beta-sulfur trioxide (element: S) was studied in BSE on r²SCAN, where its Bethe-Salpeter exciton binding energy E$_b$ of the first S 1s absorption peak equals 3.3 eV and its sulfur K-edge XANES linear dichroic signal equals 0.90 Mb.